Crystal  Symmetry  Theory  Result
molybdenum tin sulfide MoSnS$_{4}$  Pmmn  r2SCAN+rVV10  lattice parameter a 3.372 Å; lattice parameter b 11.91 Å; lattice constant c 6.174 Å; density 4.592 g/cm^3; mean distance to the closest neighbouring atom 2.453 Å; average distance between S and its 2 nearest neighbours 2.470 Å
Mn2CoPtNi8  P2/m  DFT-PBEsol  lattice parameter a 5.010 Å; lattice parameter b 3.522 Å; lattice constant c 7.906 Å